Computed values

Crystal & Symmetry & Case & Functional & Remark & Result \\
\hline
In5CN4 & I4/m & +1.5% biaxial strain in the (110) plane & DFT (PBEsol) & - & volume 13 Å³ per atom \\
CoPt3Al12 & P4/mmm & - & r2SCAN meta-GGA & doubtful: it includes the strain energy of another functional's geometry & enthalpy of formation -0.4 eV per atom \\
Mn1 Pb3 Ru4 & I4/mmm, No. 139 & biaxially strained by +0.8% in the (001) plane & DFT (PBEsol) & - & volume 17 Å³ per atom \\
Ba3CaSn2O9 & P-3m1 & -1% biaxial strain in the (10-10) plane & DFT (PBEsol) & - & volume 15 Å³ per atom \\